DFT results

According to rev-vdW-DF2, GeSi3C6 (R3m) (at 1.5 GPa) (remark: doubtful) has a density of states within about 0.2 eV of the Fermi level of 0.175 states/eV per atom. According to r²SCAN, HfTiSi$_4$ (Amm2) has a density of states within about 0.2 eV of the Fermi level of 0.210 states/eV per atom. At the r²SCAN level, Th$_3$Si$_2$ (P4/mbm) ((100) biaxial strain, ε = -2%) shows a density of states within about 0.2 eV of the Fermi level of 0.738 states/eV per atom, an energy relative to the unstrained cell of 11.49 meV/atom and a mean in-plane stress, positive in tension of -3.781 GPa. According to r²SCAN, C$_4$CrHf$_2$Zr (#12) has a density of states within about 0.2 eV of the Fermi level of 0.268 states/eV per atom, a spin polarisation near the Fermi level of 54.74 % and a largest spin moment on one atom of 2.323 μB. At the rev-vdW-DF2 level, WMoSe6 (Amm2) shows a density of states within about 0.2 eV of the Fermi level of 0.479 states/eV per atom. According to GGA-PBE, Fe2CoPd (P4/mmm) (-1.5% biaxial strain in the (001) plane) has a density of states within about 0.2 eV of the Fermi level of 0.756 states/eV per atom, a mean Fermi velocity of 3.334 10⁵ m/s, a spin polarisation near the Fermi level of -60.72 %, a largest spin moment on one atom of 2.866 μB, an energy relative to the unstrained cell of 3.644 meV/atom and a mean in-plane stress, positive in tension of -2.880 GPa. According to GGA-PBE, Ta$_4$NbC$_5$ (I4/mmm) (+2.4% [001]/[110] shear strain) has a density of states within about 0.2 eV of the Fermi level of 0.325 states/eV per atom, an energy relative to the unstrained cell of 3.650 meV/atom and a shear stress of 4.262 GPa. According to GGA-PBEsol, L12 LuPt3 (Pm-3m) has a density of states within about 0.2 eV of the Fermi level of 0.675 states/eV per atom, a mean Fermi velocity of 3.938 10⁵ m/s, a Drude plasma energy (mean over directions) of 4.900 eV and a resistivity times mean free path, ρλ (mean over directions) of 10.36 10⁻¹⁶ Ω m². At the PBE+rVV10L+U level, Cs$_2$PdAuF$_6$ (Fm$\bar{3}$m) shows a density of states within about 0.2 eV of the Fermi level of 0.312 states/eV per atom. According to rev-vdW-DF2, AgIn$_2$ (I4/mmm) (initially I4/mmm) has a density of states within about 0.2 eV of the Fermi level of 0.431 states/eV per atom and a mean Fermi velocity of 11.51 10⁵ m/s. At the GGA-PBE level, TiW$_4$ (C2/m) (-1.5% strain applied along the [010] axis) shows a density of states within about 0.2 eV of the Fermi level of 0.624 states/eV per atom, an energy relative to the unstrained cell of 3.270 meV/atom and a uniaxial stress, positive in tension of -4.283 GPa. At the r²SCAN level, PbHgSeTe (R3m) (at 1.5 GPa) shows a density of states within about 0.2 eV of the Fermi level of 0.232 states/eV per atom and a mean Fermi velocity of 5.114 10⁵ m/s. According to DFT-LDA, L11 PtCu (-1% strain applied along the [0001] axis) has a density of states within about 0.2 eV of the Fermi level of 0.402 states/eV per atom, a mean Fermi velocity of 7.715 10⁵ m/s, an energy relative to the unstrained cell of 1.372 meV/atom and a uniaxial stress, positive in tension of -3.489 GPa. At the r2SCAN+rVV10 level, Pb3C2Ge (P3m1) (+4.5% uniaxial strain along [0001]) shows a density of states within about 0.2 eV of the Fermi level of 0.285 states/eV per atom. At the r²SCAN level, Heusler Cu$_2$CoSn (remark: doubtful: the run may have ended in a false, metastable or unconverged electronic or spin state) shows a density of states within about 0.2 eV of the Fermi level of 0.916 states/eV per atom, a mean Fermi velocity of 3.061 10⁵ m/s, a spin polarisation near the Fermi level of -69.71 % and a largest spin moment on one atom of 1.505 μB. According to r²SCAN, hcp aluminum has a density of states within about 0.2 eV of the Fermi level of 0.386 states/eV per atom, a mean Fermi velocity of 15.20 10⁵ m/s, a shear modulus (Hill average) of 31.52 GPa, a Young's modulus (Hill average) of 84.62 GPa, an elastic constant C11 of 150.2 GPa and an elastic constant C12 of 69.78 GPa. Experimentally, Al (Fm-3m) has a shear modulus of 26 GPa (typical value) and a Young's modulus of 70.3 GPa (293 K). According to GGA-PBE, Si$_5$Ge$_2$Sn$_3$ (R3m) ((0001) biaxial strain, ε = -3%) (remark: doubtful) has a density of states within about 0.2 eV of the Fermi level of 0.233 states/eV per atom. At the GGA-PBEsol level, TaNb$_2$N$_3$ (Cm) (-0.75% strain applied along the [010] axis) shows a density of states within about 0.2 eV of the Fermi level of 0.085 states/eV per atom, an energy relative to the unstrained cell of 1.051 meV/atom and a uniaxial stress, positive in tension of -4.135 GPa. At the GGA-PBEsol level, ZnGeSi2N4 (I-4) shows a density of states within about 0.2 eV of the Fermi level of 0.083 states/eV per atom. According to PW91, ZrNi$_2$ (Fd$\bar{3}$m) has a density of states within about 0.2 eV of the Fermi level of 1.036 states/eV per atom. According to GGA-PBEsol, Cu3Au-type PdAu$_3$ (+3% [001] uniaxial strain, lateral dimensions fixed) (remark: doubtful) has a density of states within about 0.2 eV of the Fermi level of 0.328 states/eV per atom. According to PW91, SnCd$_2$Se$_2$Te (P3m1) (P = 6 GPa) has a density of states within about 0.2 eV of the Fermi level of 0.151 states/eV per atom. At the GGA-PBEsol level, zirconium nitride (ZrN) (P6$_3$/mmc) ((11$\bar{2}$0) biaxial strain, ε = -0.5%) shows a density of states within about 0.2 eV of the Fermi level of 0.259 states/eV per atom, an energy relative to the unstrained cell of 1.104 meV/atom and a mean in-plane stress, positive in tension of -2.896 GPa. At the GGA-PBEsol level, BaCo$_2$Bi$_2$O (P4/mmm) shows a density of states within about 0.2 eV of the Fermi level of 1.041 states/eV per atom, a spin polarisation near the Fermi level of -29.92 % and a largest spin moment on one atom of 1.224 μB. According to WC, MnFe (Pm$\bar{3}$m) (+1.5% strain applied along the [111] axis) has a density of states within about 0.2 eV of the Fermi level of 1.138 states/eV per atom, a mean Fermi velocity of 3.070 10⁵ m/s, a spin polarisation near the Fermi level of 53.10 % and a largest spin moment on one atom of 1.634 μB. According to GGA-PBE, Pt$_3$NiAl$_4$ (R3) (+2% strain applied along the [1$\bar{1}$00] axis) (remark: doubtful) has a density of states within about 0.2 eV of the Fermi level of 0.191 states/eV per atom. At the GGA-PBE level, In$_2$NSb (Cm) shows a density of states within about 0.2 eV of the Fermi level of 0.178 states/eV per atom. At the GGA-PBE level, Mo$_6$AlPt (Pm$\bar{3}$) shows a density of states within about 0.2 eV of the Fermi level of 0.600 states/eV per atom. According to SCAN, LiAg$_7$ (Fm$\bar{3}$m) (+4.5% [001]/[110] shear strain) (remark: doubtful: the k-mesh, or the interpolation on it, may be too coarse) has a density of states within about 0.2 eV of the Fermi level of 0.276 states/eV per atom. According to r²SCAN, half-Heusler ErPtBi has a density of states within about 0.2 eV of the Fermi level of 0.895 states/eV per atom, a mean Fermi velocity of 1.219 10⁵ m/s, a spin polarisation near the Fermi level of -83.19 % and a largest spin moment on one atom of 2.828 μB. According to PBE+D3(BJ), NaAgO$_4$ (P2/m) (using the NaLiO$_4$ cell parameters) (remark: doubtful: the average over energy may be far from the value at the Fermi level itself, and can even change the other way) has a density of states within about 0.2 eV of the Fermi level of 0.513 states/eV per atom. According to GGA-PBEsol, TiTaO$_4$ (Cmmm) has a density of states within about 0.2 eV of the Fermi level of 0.562 states/eV per atom, a spin polarisation near the Fermi level of 41.78 % and a largest spin moment on one atom of 0.322 μB.